{"formula": "wurtzite AlN with Lu on 8.33% of the cation sites", "case": "(0001) film at -2% biaxial strain, one quasi-random Al44Lu4N48 cell", "xc": "DFT (PBEsol)", "remark": "not checked against measurements", "static dielectric tensor component ε11 = ε22 at constant strain (3 ∥ c)": 8.45, "εzz (static, z ∥ c) at constant strain": 10.04}
{"formula": "wurtzite-structure Al0.75Sc0.25N containing 4.17 at.% magnesium and 4.17 at.% hafnium relative to total cations", "case": "σ = 0, single SQS configuration, Al32Sc12Hf2Mg2N48", "xc": "r²SCAN+rVV10", "static dielectric tensor component ε11 = ε22 at constant strain (3 ∥ c)": 9.28, "εzz (static, z ∥ c) at constant strain": 12.63}
{"formula": "hafnium-doped wurtzite AlN (18.8% of the cation sites) with 6.25% compensating cation vacancies", "case": "σ = 0, single SQS configuration, Al36Hf9N48", "xc": "DFT-LDA", "static dielectric tensor component ε11 = ε22 at constant strain (3 ∥ c)": 9.37, "εzz (static, z ∥ c) at constant strain": 16.20}
{"formula": "wurtzite-structure AlN containing 16.7 at.% gallium and 16.7 at.% yttrium relative to total cations", "case": "σ = 0, single SQS configuration, Al32Ga8Y8N48", "xc": "DFT (PBEsol)", "static dielectric tensor component ε11 = ε22 at constant strain (3 ∥ c)": 10.06, "εzz (static, z ∥ c) at constant strain": 12.23}
{"formula": "wurtzite-structure AlN containing 8.33 at.% lithium and 8.33 at.% phosphorus relative to total cations", "case": "σ = 0, single SQS configuration, Al40Li4P4N48", "xc": "r²SCAN+rVV10", "static dielectric tensor component ε11 = ε22 at constant strain (3 ∥ c)": 8.75, "εzz (static, z ∥ c) at constant strain": 11.34}
{"formula": "wurtzite AlN with Be on 8.33% of the cation sites and Ge on 8.33% of the cation sites", "case": "stress-free, one quasi-random Al40Be4Ge4N48 cell", "xc": "r²SCAN+rVV10", "static dielectric tensor component ε11 = ε22 at constant strain (3 ∥ c)": 8.24, "εzz (static, z ∥ c) at constant strain": 9.74}
{"formula": "La-doped wurtzite Al0.67Sc0.33N with La on 16.7% of cation sites", "case": "(0001) film, -1% biaxial strain, one Al24Sc16La8N48 SQS", "xc": "r²SCAN+rVV10", "remark": "not checked against measurements", "static dielectric tensor component ε11 = ε22 at constant strain (3 ∥ c)": 13.59, "εzz (static, z ∥ c) at constant strain": 16.35}
{"formula": "wurtzite-structure AlN containing 4.17 at.% calcium and 4.17 at.% silicon relative to total cations", "case": "σ = 0, single SQS configuration, Al44Ca2Si2N48", "xc": "HSE06 hybrid DFT", "static dielectric tensor component ε11 = ε22 at constant strain (3 ∥ c)": 7.96, "εzz (static, z ∥ c) at constant strain": 9.43}
{"formula": "Sc-doped wurtzite GaN with Sc on 41.7% of cation sites", "case": "(0001) film, +3% biaxial strain, one Ga28Sc20N48 SQS", "xc": "DFT (PBEsol)", "remark": "not checked against measurements", "static dielectric tensor component ε11 = ε22 at constant strain (3 ∥ c)": 12.29, "εzz (static, z ∥ c) at constant strain": 18.80}
{"formula": "wurtzite-structure AlN containing 16.7 at.% zinc and 16.7 at.% silicon relative to total cations", "case": "(0001) film, +3% biaxial strain, one Al32Zn8Si8N48 SQS", "xc": "r²SCAN+rVV10", "remark": "not checked against measurements", "static dielectric tensor component ε11 = ε22 at constant strain (3 ∥ c)": 9.37, "εzz (static, z ∥ c) at constant strain": 10.20}
{"formula": "wurtzite-structure GaN containing 8.33 at.% magnesium and 8.33 at.% tin relative to total cations", "case": "σ = 0, single SQS configuration, Ga40Mg4Sn4N48", "xc": "r²SCAN+rVV10", "remark": "not checked against measurements", "static dielectric tensor component ε11 = ε22 at constant strain (3 ∥ c)": 9.89, "εzz (static, z ∥ c) at constant strain": 11.14}
{"formula": "Ca-doped wurtzite ZnO with Ca on 25% of cation sites", "case": "(0001) film, +1% biaxial strain, one Zn36Ca12O48 SQS", "xc": "r²SCAN+rVV10", "remark": "not checked against measurements", "static dielectric tensor component ε11 = ε22 at constant strain (3 ∥ c)": 8.50, "εzz (static, z ∥ c) at constant strain": 10.77}
{"formula": "Sc-doped wurtzite GaN with Sc on 8.33% of cation sites", "case": "(0001) film, -3% biaxial strain, one Ga44Sc4N48 SQS", "xc": "r2SCAN meta-GGA", "remark": "not checked against measurements", "static dielectric tensor component ε11 = ε22 at constant strain (3 ∥ c)": 9.27, "εzz (static, z ∥ c) at constant strain": 10.64}
{"formula": "wurtzite-structure Al0.67Sc0.33N containing 2.08 at.% magnesium and 2.08 at.% titanium relative to total cations", "case": "σ = 0, single SQS configuration, Al30Sc16TiMgN48", "xc": "DFT (PBEsol)", "static dielectric tensor component ε11 = ε22 at constant strain (3 ∥ c)": 10.15, "εzz (static, z ∥ c) at constant strain": 14.52}
{"formula": "La-doped wurtzite GaN with La on 16.7% of cation sites", "case": "(0001) film, 0% biaxial strain, one Ga40La8N48 SQS", "xc": "r²SCAN+rVV10", "remark": "not checked against measurements", "static dielectric tensor component ε11 = ε22 at constant strain (3 ∥ c)": 12.75, "εzz (static, z ∥ c) at constant strain": 14.41}
{"formula": "w-AlN:(Mg,O) with Mg substituting 4.17% of cations and O substituting 4.17% of anions", "case": "σ = 0, single SQS configuration, Al46Mg2N46O2", "xc": "r²SCAN+rVV10", "static dielectric tensor component ε11 = ε22 at constant strain (3 ∥ c)": 7.70, "εzz (static, z ∥ c) at constant strain": 9.20}
{"formula": "wurtzite AlN with Zn on 16.7% of the cation sites and Hf on 16.7% of the cation sites", "case": "(0001) film at -2% biaxial strain, one quasi-random Al32Zn8Hf8N48 cell", "xc": "r²SCAN+rVV10", "remark": "not checked against measurements", "static dielectric tensor component ε11 = ε22 at constant strain (3 ∥ c)": 9.29, "εzz (static, z ∥ c) at constant strain": 11.97}
{"formula": "wurtzite Al0.75Sc0.25N with Hf on 4.17% of the cation sites and C on 4.17% of the anion sites", "case": "stress-free, one quasi-random Al34Sc12Hf2C2N46 cell", "xc": "DFT (PBEsol)", "static dielectric tensor component ε11 = ε22 at constant strain (3 ∥ c)": 9.92, "εzz (static, z ∥ c) at constant strain": 14.68}
{"formula": "wurtzite AlN with Hf on 2.08% of the cation sites and C on 2.08% of the anion sites", "case": "stress-free, one quasi-random Al47HfCN47 cell", "xc": "DFT (PBEsol)", "static dielectric tensor component ε11 = ε22 at constant strain (3 ∥ c)": 8.47, "εzz (static, z ∥ c) at constant strain": 10.94}
{"formula": "wurtzite-structure AlN containing 12.5 at.% strontium and 12.5 at.% tin relative to total cations", "case": "σ = 0, single SQS configuration, Al36Sr6Sn6N48", "xc": "DFT (PBEsol)", "static dielectric tensor component ε11 = ε22 at constant strain (3 ∥ c)": 10.34, "εzz (static, z ∥ c) at constant strain": 11.54}
{"formula": "Er-doped wurtzite GaN with Er on 8.33% of cation sites", "case": "σ = 0, single SQS configuration, Ga44Er4N48", "xc": "DFT (PBEsol)", "remark": "not checked against measurements", "static dielectric tensor component ε11 = ε22 at constant strain (3 ∥ c)": 10.54, "εzz (static, z ∥ c) at constant strain": 12.01}
{"formula": "wurtzite GaN with Zn on 8.33% of the cation sites and Si on 8.33% of the cation sites", "case": "(0001) film at 0% biaxial strain, one quasi-random Ga40Zn4Si4N48 cell", "xc": "r²SCAN+rVV10", "remark": "not checked against measurements", "static dielectric tensor component ε11 = ε22 at constant strain (3 ∥ c)": 9.79, "εzz (static, z ∥ c) at constant strain": 10.88}
{"formula": "Ga-doped wurtzite Al0.67Sc0.33N with Ga on 8.33% of cation sites", "case": "(0001) film, +1% biaxial strain, one Al28Sc16Ga4N48 SQS", "xc": "r²SCAN+rVV10", "remark": "not checked against measurements", "static dielectric tensor component ε11 = ε22 at constant strain (3 ∥ c)": 9.72, "εzz (static, z ∥ c) at constant strain": 14.00}
{"formula": "Sc-doped wurtzite GaN with Sc on 33.3% of cation sites", "case": "σ = 0, single SQS configuration, Ga32Sc16N48", "xc": "HSE06 hybrid DFT", "remark": "not checked against measurements", "static dielectric tensor component ε11 = ε22 at constant strain (3 ∥ c)": 10.28, "εzz (static, z ∥ c) at constant strain": 12.72}